Calculated properties

According to LAK on r2SCAN geometries, a Ga atom (neighbours O at 1.89, 1.96, 2.04 and 2.07 Å; H at 1.52 Å; nearest metal Ga at 2.86 Å; 1.52 Å from the defect) at interstitial H (charge -1; as H on metal; nearest metals Ga at 1.5 Å, Ga at 2.9 Å, Ga at 2.9 Å, Ga at 3.0 Å and Ga at 3.3 Å) in a-Ga2O3 (remark: such values missed their lab check; a learned potential made the glass; usually not the lowest form at this charge) has a quadrupole coupling C_Q of ⁷¹Ga of -46.0 MHz and a field-gradient asymmetry η of 0.42.
At the DFT-r2SCAN level, a Ga atom (bonded to 4 O; 2.16 Å from the defect) at an O vacancy (charge +2; the missing O was bonded to 1 In, 1 Ga and 1 Zn; nearest metals Ga at 2.2 Å, In at 2.3 Å, Zn at 2.3 Å, Zn at 2.7 Å and Zn at 3.2 Å) in amorphous InGaZnO4 (cooled at 3 K/ps) (remark: such values missed their lab check; a learned potential made the glass) shows a quadrupole coupling C_Q of ⁷¹Ga of 30.0 MHz and a field-gradient asymmetry η of 0.51.